compound; space group; theory; remark; result
NiSi3P4; I-42m; DFT-LDA; doubtful: the gap is so narrow that the bands may be inverted; mean electron mass 0.39 m_e
Ta2NbAsO10; Pm; DFT (PBE); -; energy of formation -2.2 eV/atom